Calculated properties

A neutral chlorine monovacancy (VCl) (next to 2 Ti) in ordered Hf₀.₅Ti₀.₅NCl (Pmm2) (24-atom simulation cell) was studied in PBE+D3(BJ) (remark: doubtful: the moment doesn't fit the electron count, so bands are partly filled on this k-mesh), where its calculated widest band gap in the vicinity of the Fermi level equals 1.073 eV and its calculated HOMO-LUMO gap equals 0.000 eV.
Sc8CuAg3Al4 (Pm-3m) was studied in LDA (VWN) (remark: doubtful: it includes the strain energy of another functional's geometry), where its mixing energy relative to Sc₂CuAl and Sc₂AgAl in the Fm3̄m structure equals -0.843 meV per atom.
A sheet of ZrSnS4 (C2/m) (2 layers) was studied in rev-vdW-DF2, where its electron affinity χ equals 6.48 eV.
Within hybrid DFT (HSE06), wurtzite boron phosphide(101̄0) surface (5.5 Å slab) is found to have a calculated bandgap energy of 1.70 eV. In the lab, bulk BP (adamantine, F-43m) shows a band gap of 2.0 eV (300 K).
Within PBE+D3(BJ), SnReS4 (P-6m2) is found to have an a-axis lattice constant of 3.414 Å and a cell length c of 11.67 Å.
C1 Si3(112̄0) surface (P3m1) (8.4 Å slab) was studied in DFT (r2SCAN), where its E_surf equals 0.70 J/m².
ordered Al₀.₂₅In₀.₇₅N (Pm3̄m) was studied in DFT (PBE) (remark: doubtful: it includes the strain energy of another functional's geometry), where its mixing energy relative to AlN and InN in the Fm3̄m structure equals 190.2 meV per atom.
Within r2SCAN+SOC, Mo substituting for Ta (site 2 of 2) in Ta4VC5 (R-3m) (1 in 16) (remark: doubtful: the cells may differ in a second way, such as a distortion that only some of them made, so their differences needn't come from the stated change) is found to have a DOS near EF (about ±0.4 eV) of 0.333 states/eV per atom.
Within DFT (PBE), C2 Si1 Ti1(101̄0) surface (P6₃mc) (14.0 Å slab) is found to have an electron affinity χ of 4.29 eV.
Within DFT-LDA, Fe1 Ni2 Pt1(110) surface (Pmmm) (6.2 Å slab) is found to have a magnetization M of 1.13 Bohr magnetons per atom.
gallium antimonide(110) surface (8.6 Å slab) was studied in PBEsol+D3(BJ), where its ionisation energy equals 4.46 eV. As measured, it has an ionisation energy of 4.79 eV (single crystal, (110) face, 1x1 surface).
Within vdW-DF-cx, ferric oxide (R3̄c) is found to have a DOS near EF (about ±0.4 eV) of 0.729 states/eV per atom, a degree of spin polarisation around EF of -80.96 % and a maximum atom-resolved spin moment of 0.938 Bohr magnetons. Experimentally, Fe2O3 (α, corundum, R-3c) has an ordered moment of 5 μB (for Fe, approximate, neutron diffraction).
Within MACE-MPA-0 (machine-learned potential), VW2Si4Ge2 (Cm) is found to have an aggregate shear-wave velocity VS of 4.130 km s⁻¹ and a Debye temperature from elastic wave velocities of 565.8 K.
Within PBE+D3(BJ), a neutral selenium monovacancy (VSe) (3-fold site) in Bi1 Sb1 Se1 Te2 (P1) (30-atom simulation cell) is found to have an average displacement of first-nearest-neighbor atoms away from the defect site of -0.150 Å and a maximum atomic displacement in the host lattice of 0.562 Å.
Within DFT (PBEsol), the (100) surface of Ti6CN5 (C2/m) (13.6 Å film) (remark: doubtful: it includes the strain energy of another functional's geometry) is found to have an E_surf of 2.99 J/m².
fluorite-type nickel disilicide(110) surface (9.6 Å slab) was studied in DFT (PBE), where its WF equals 4.80 eV. Experimentally, NiSi2 (Fm-3m) has a work function of 5.03 eV.
silicon(001) surface (hydrogen-terminated film, 9.5 Å thick) was studied in WC, where its ionisation energy equals 5.01 eV.
Within DFT (PBEsol), the (11-20) surface of LaYO3 (P3m1) (7.6 Å film) is found to have an electron affinity χ of 1.29 eV.
A neutral nitrogen monovacancy (VN) (next to 4 Hf and 2 Ti) in ordered Hf₀.₅Ti₀.₅N (P4/mmm) (32-atom simulation cell) was studied in DFT (r2SCAN), where its DOS near EF (about ±0.4 eV) equals 0.395 states/eV per atom.
Al2 Co1 Cu1(100) surface (Pmn2₁) (8.2 Å slab) was studied in DFT (PBE), where its DOS near EF (about ±0.2 eV) equals 0.375 states/eV per atom.
A neutral germanium monovacancy (VGe) (site 2 of 4) in Ge2 Si1 (P1̄) (Ge-rich limit, 24-atom supercell) was studied in rSCAN (remark: doubtful: it includes the strain energy of another functional's geometry), where its E_form equals 2.79 eV.
Mg1 Pb1 S2 (Pmmn) was studied in DFT (r2SCAN), where its calculated Eg (direct) equals 1.868 eV.
Within HSE06@PBE, an atomically thin sheet of Hf1 S6 Sn2 (C2/m) (1L) is found to have a calculated Eg (direct) of 2.418 eV.
Al1 Na1 S1 Se1(112̄0) surface (R3m) (9.0 Å slab) was studied in PBE0@PBE, where its calculated Eg (direct) equals 3.637 eV.